Simulation summary

- Ag<sub>2</sub>BiSbSe<sub>4</sub> (Imma, no. 74), arsenic incorporated on the selenium sublattice (AsSe) (next to 3 Ag, 1 Bi and 2 Sb), substituted fraction x = 1/16: r2SCAN lattice parameter a 8.178 Å, lattice constant b 8.240 Å, cell parameter along the c axis 11.51 Å, mean dopant-site bond length (CN = 6) 2.844 Å, per-atom volume change ΔV/V<sub>0</sub> -0.706 %
- GdTe3, Br substituting for Te (6-fold site) in a sheet, 1 in 24: PBEsol lattice parameter a 4.295 Å, distance between the outermost atomic planes 9.099 Å, mean dopant-site bond length (CN = 6) 3.093 Å, areal strain based on area per atom 0.132 %
- Zr<sub>2</sub>Ta<sub>2</sub>WC<sub>5</sub> (C2/m, no. 12), oxygen incorporated on the carbon sublattice (OC) (next to 3 Ta and 3 Zr), substituted fraction x = 1/15: r2SCAN lattice parameter a 5.557 Å, lattice constant b 3.208 Å, cell parameter along the c axis 13.18 Å, mean dopant-site bond length (CN = 6) 2.397 Å, per-atom volume change ΔV/V<sub>0</sub> 0.203 %
- Sc5Hf3N8 (R-3m), B substituting for N (next to 3 Hf and 3 Sc), 1 in 16: r2SCAN lattice parameter a 6.406 Å, cell parameter along the c axis 15.69 Å, mean dopant-site bond length (CN = 6) 2.274 Å, per-atom volume change ΔV/V<sub>0</sub> 1.619 %
- orthorhombic barium titanium oxide, sulfur incorporated on the oxygen sublattice (SO) (next to 2 Ti), substituted fraction x = 1/24: HSE06 (remark: doubtful: the cells may differ in a second way, such as a distortion that only some of them made, so their differences needn't come from the stated change) lattice parameter a 4.115 Å, lattice constant b 5.706 Å, cell parameter along the c axis 5.751 Å
- beta-PbO2 (P42/mnm), Sn substituting for Pb, 1 in 8: r2SCAN lattice parameter a 4.963 Å, cell parameter along the c axis 3.387 Å, mean dopant-site bond length (CN = 6) 2.088 Å, per-atom volume change ΔV/V<sub>0</sub> -1.960 %
- chromium monophosphide (P-6m2, no. 187), sulfur incorporated on the phosphorus sublattice (SP), 12.5% S substitution: r2SCAN lattice parameter a 3.078 Å, cell parameter along the c axis 2.965 Å, mean dopant-site bond length (CN = 6) 2.307 Å, per-atom volume change ΔV/V<sub>0</sub> 0.286 %
- Ba2LaRuO6 (barium lanthanum ruthenium oxide) (P-1): r2SCAN (remark: not the ground state) lattice parameter a 6.020 Å, lattice constant b 6.025 Å, cell parameter along the c axis 6.059 Å
- Zr<sub>4</sub>Ti<sub>3</sub>N<sub>7</sub> (P-1, no. 2), molybdenum incorporated on the titanium sublattice (MoTi) (site 2 of 2), substituted fraction x = 1/6: r2SCAN lattice parameter a 3.153 Å, lattice constant b 7.059 Å, cell parameter along the c axis 7.685 Å, mean dopant-site bond length (CN = 6) 2.246 Å, per-atom volume change ΔV/V<sub>0</sub> 0.281 %
- Ru<sub>2</sub>RhCoAl<sub>4</sub> (R-3m, no. 166): r2SCAN lattice parameter a 4.162 Å, cell parameter along the c axis 20.42 Å
- Mo<sub>2</sub>RhNi (Pmmm, no. 47): r2SCAN lattice parameter a 2.684 Å, lattice constant b 3.865 Å, cell parameter along the c axis 5.300 Å
- SrCu<sub>2</sub>GeSe<sub>4</sub> (Ama2, no. 40), indium incorporated on the germanium sublattice (InGe), 25% In substitution: r2SCAN lattice parameter a 10.75 Å, lattice constant b 10.89 Å, cell parameter along the c axis 6.625 Å, mean dopant-site bond length (CN = 4) 2.570 Å, per-atom volume change ΔV/V<sub>0</sub> 1.455 %
- LaCoC<sub>2</sub> (P4<sub>1</sub>, no. 76): r2SCAN lattice parameter a 3.864 Å, cell parameter along the c axis 14.46 Å
- Mg4AlSn (P4/mmm), Hg substituting for Al, 1 in 4: r2SCAN lattice parameter a 4.694 Å, cell parameter along the c axis 6.774 Å, mean dopant-site bond length (CN = 8) 2.876 Å, per-atom volume change ΔV/V<sub>0</sub> -0.183 %
- TaCo2Cu (P4/mmm): r2SCAN lattice parameter a 3.797 Å, cell parameter along the c axis 3.342 Å
- TiTaC<sub>2</sub> (I4<sub>1</sub>/amd, no. 141), silicon incorporated on the carbon sublattice (SiC), substituted fraction x = 1/16: r2SCAN lattice parameter a 4.448 Å, cell parameter along the c axis 8.892 Å, mean dopant-site bond length (CN = 6) 2.364 Å, per-atom volume change ΔV/V<sub>0</sub> 3.279 %
- gupeiite (triiron silicide): PBEsol lattice parameter a 5.528 Å, theoretical density 7.690 g cm⁻³, ⟨d<sub>NN</sub>⟩ 2.394 Å, mean nearest-neighbour (NN) distance of iron for a coordination number of 8 2.394 Å [lab value: a = 5.653 Å (D0_3), density 7.25 g/cm³ (D0_3, from lattice parameters)]
- In<sub>7</sub>AlP<sub>4</sub>As<sub>4</sub> (Cm, no. 8): r2SCAN lattice parameter a 7.288 Å, lattice constant b 4.208 Å, cell parameter along the c axis 27.61 Å
- CeSi2 (I41/amd), Al substituting for Si, 1 in 20: r2SCAN lattice parameter a 4.108 Å, cell parameter along the c axis 14.15 Å, mean dopant-site bond length (CN = 3) 2.396 Å, per-atom volume change ΔV/V<sub>0</sub> 0.708 %
- YTa<sub>3</sub>N<sub>6</sub> (P2<sub>1</sub>/m, no. 11): HSE06 lattice parameter a 8.504 Å, lattice constant b 3.146 Å, cell parameter along the c axis 8.832 Å
- D03 Fe<sub>3</sub>Ga, gold incorporated on the iron sublattice (AuFe) (next to 4 Fe and 4 Ga), substituted fraction x = 1/24: r2SCAN lattice parameter a 5.827 Å, mean dopant-site bond length (CN = 8) 2.606 Å, per-atom volume change ΔV/V<sub>0</sub> 1.701 %
- CoAgCu<sub>3</sub> (I4mm, no. 107): PBEsol lattice parameter a 2.610 Å, cell parameter along the c axis 18.02 Å
- LaIrSiN (P4/nmm, no. 129), phosphorus incorporated on the nitrogen sublattice (PN), substituted fraction x = 1/8: r2SCAN lattice parameter a 4.039 Å, cell parameter along the c axis 8.346 Å, average distance from the impurity site to its closest neighbour 2.157 Å, per-atom volume change ΔV/V<sub>0</sub> 2.658 %
- Mg<sub>2</sub>Co<sub>3</sub>CuO<sub>8</sub> (R3m, no. 160), rhodium incorporated on the cobalt sublattice (RhCo), substituted fraction x = 1/6: r2SCAN lattice parameter a 5.754 Å, cell parameter along the c axis 14.31 Å, mean dopant-site bond length (CN = 6) 2.001 Å, per-atom volume change ΔV/V<sub>0</sub> 2.253 %